Simulation summary

compound; symmetry; method; remark; result
tetragonal Y2MnGa8; P4/mmm; DFT-r2SCAN; -; "Mn–Ga nearest-neighbor distance 2.52 Å; shortest Ga–Ga bond length 2.66 Å; Y–Ga nearest-neighbor distance 3.00 Å"
triclinic OsHBrCl6; P1; r²SCAN+rVV10 shifted to the HSE06 gap; -; "theoretical absorption onset relative to the band gap 0.03 eV; direct optical absorption onset E_onset at 10 μm⁻¹ 1.33 eV; α_dir(589 nm) 6.0 per μm; maximum theoretical PV efficiency for a 0.5-micrometer-thick absorber (direct absorption only) 32.4 %"
cubic RhPtGe; F-43m; DFT-r2SCAN; -; "modulus of rigidity 68.5 GPa; elastic modulus 185 GPa; Poisson ratio 0.35; calculated density 12.9 g/cc; bulk modulus under hydrostatic loading 206 GPa; universal elastic anisotropy index 0.56"
orthorhombic FrAuPo; Pmma; r²SCAN+rVV10; -; ΔE(VB1–VB2) 0.32 eV
monoclinic RbTlPSe4; P2_1/m; r²SCAN+rVV10; -; "EFG tensor eigenvalue V_zz for Rb 1.32 ×10²¹ V/m²; EFG asymmetry parameter η at the Rb site 0.67; modulus of the rubidium nuclear quadrupole coupling e²Qq/h 4.25 MHz; highest Rb NQR frequency 2.28 MHz; EFG tensor eigenvalue V_zz for Tl -12.3 ×10²¹ V/m²; EFG asymmetry parameter η at the Tl site 0.53"
monoclinic Na2O2·8H2O; C2/c; r²SCAN+rVV10; -; "C44 12.5 GPa; C55 14.4 GPa; C66 9.9 GPa; C15 6.6 GPa; C25 5.5 GPa; C35 4.0 GPa"
monoclinic Y4Bi2TeSe; P2/m; r²SCAN+rVV10; metallic, and in good metals electrons carry most of the heat; "K/G 1.71; longitudinal sound velocity 4.10 km s⁻¹; transverse sound velocity 2.35 km s⁻¹; average sound velocity 2.61 km s⁻¹; T_Debye 254 K; minimum lattice thermal conductivity κ_min 0.52 W/(m·K)"
monoclinic C22H17As; P2_1; r²SCAN+rVV10; -; "hole mass m_h at 9 degrees from [101] 8.9 m_0; effective mass of holes in the b direction 33 m_0"
orthorhombic Sc7Sn3C2; Cmmm; DFT-r2SCAN; -; ρλ figure of merit along the worst transport axis 32.3 ×10⁻¹⁶ Ω m²
orthorhombic NaMnBr2Cl; Cmcm; r²SCAN+U+rVV10; -; volume 24.0 A^3/atom
orthorhombic NiGaCrO4; Imma; r²SCAN+U; -; "EFG tensor eigenvalue V_zz for Ni 2.66 ×10²¹ V/m²; EFG asymmetry parameter η at the Ni site 0.04; modulus of the nickel nuclear quadrupole coupling e²Qq/h 10.4 MHz; highest Ni NQR frequency 5.22 MHz; EFG tensor eigenvalue V_zz for Ga 1.56 ×10²¹ V/m²; EFG asymmetry parameter η at the Ga site 0.84"
orthorhombic MnNp2N3; Immm; DFT-r2SCAN; -; total magnetic moment per atom 0.65 μ_B/atom
trigonal BaPuAu2Sn2; P-3m1; DFT-r2SCAN; -; density of states at the Fermi level with spin-orbit coupling 0.49 per eV per atom
monoclinic GdOs3O9; P2_1/m; DFT-r2SCAN; -; formation energy from the elements -1.64 eV/atom
triclinic C7H7ClO4; P-1; r²SCAN+rVV10; -; "C45 3.2 GPa; C46 2.5 GPa; C56 4.2 GPa"
Eu2SiN3; Cmce; DFT-r2SCAN; -; "mean Bader basin volume V_Bader of Eu 16.8 Å3; mean Bader basin volume V_Bader of Si 3.2 Å3; mean Bader basin volume V_Bader of N 15.6 Å3"
hexagonal YScSi4CN6; P6_3mc; DFT-r2SCAN; -; CBM effective mass 1.20 m_0
trigonal MnScInF6; P312; r²SCAN+U; -; "EFG tensor eigenvalue V_zz for Mn 1.80 ×10²¹ V/m²; EFG asymmetry parameter η at the Mn site 0.00; modulus of the manganese nuclear quadrupole coupling e²Qq/h 14.4 MHz; highest Mn NQR frequency 4.31 MHz; EFG tensor eigenvalue V_zz for Sc 1.18 ×10²¹ V/m²; EFG asymmetry parameter η at the Sc site 0.00"
tetragonal Sr2CoAuN; P4/mmm; DFT-r2SCAN; -; "interband contribution to ε_2 at 0.5 eV 23; interband contribution to ε_2 at 0.75 eV 15; interband contribution to ε_2 at 1 eV 20; interband contribution to ε_2 at 1.25 eV 13; interband contribution to ε_2 at 1.5 eV 8.4; interband contribution to ε_2 at 2 eV 8.2"
trigonal TlSc(SO4)2; P-3m1; DFT-r2SCAN; -; "EFG tensor eigenvalue V_zz for S -3.39 ×10²¹ V/m²; EFG asymmetry parameter η at the S site 0.00; modulus of the sulfur nuclear quadrupole coupling e²Qq/h 5.68 MHz; highest S NQR frequency 2.84 MHz"
trigonal BaSrZnF6; P-31c; DFT-r2SCAN; -; CBM effective mass 0.55 m_0
rhombohedral Hf2V3Ga; R-3m; DFT-r2SCAN; -; "intensity reflection coefficient at 450 nm 51 %; intensity reflection coefficient at 550 nm 52 %; intensity reflection coefficient at 633 nm 56 %; intensity reflection coefficient at 650 nm 56 %"
monoclinic K3CeCr2O8; Cm; r²SCAN+U; -; "m_e* along a 2.0 m_0; m_e*[010] 6.5 m_0"
Ba2LuRuO6; Fm-3m; DFT-r2SCAN; -; separation of the two highest valence bands in the VBM spin channel 0.23 eV